{"formula": "an isolated pair of neutral Cr and Ir atoms", "case": "lowest electronic state found, relative to the separate atoms", "xc": "scalar-relativistic CCSD(T)", "remark": "not checked against measurements; lacks spin-orbit coupling, which matters here", "interaction energy (1 Å apart) [eV]": 135.2, "interaction energy (1.1 Å apart) [eV]": 79.99, "interaction energy (1.2 Å apart) [eV]": 46.17, "interaction energy (1.3 Å apart) [eV]": 25.69, "interaction energy (1.4 Å apart) [eV]": 13.42, "interaction energy (1.5 Å apart) [eV]": 6.221}